DFT results

compound  symmetry  case  functional  result
CsScReIr4As2  P4/mmm  -  DFT (r2SCAN)  shear modulus 54 GPa; Young's modulus 132 GPa
U-Co-Ga compound UCo15Ga16  Fm-3m  (111) surface plane  DFT (r2SCAN)  surface energy 1.5 J/m²
actinium ruthenium silicide AcRuSi  P4/nmm  -  DFT (r2SCAN)  shear modulus 37 GPa; Young's modulus 89 GPa
LiBe2BO4  Pc  (210) surface plane  DFT (r2SCAN)  surface energy 1.1 J/m²
nickel aluminum silicide Ni8Al2Si  I4/mmm  (116) surface plane, non-spin-polarized  DFT (r2SCAN)  work function 5.0 eV
vanadium silver carbide V2Ag6C  P-3m1  -  DFT (r2SCAN)  net moment 0.0 μB per atom
Sc2HfGeSe6  C2/m  -  DFT (r2SCAN)  energy of formation -1.5 eV per atom
barium platinum cadmium boride BaPt4CdB2  I-42m  -  DFT (r2SCAN)  volume 20 Å³ per atom